DFT results

hexagonal Ir2CuB [No. 194], (0001) face by r2SCAN (remark: on the Ir side of (0001), next to Ir) → H2O dissociation barrier starting from the gas-phase molecule at the r2SCAN level 0.31 eV, DFT-r2SCAN reaction barrier for H2O dissociation from the adsorbed molecular precursor 0.79 eV, E_TS for H2O dissociation in r2SCAN 0.31 eV, dissociative chemisorption energy of H2O with fragments on neighbouring sites at the r²SCAN level -0.43 eV
orthorhombic Pt5Zn3 [No. 65], (111) face by r2SCAN → E_surf 1.75 J/m2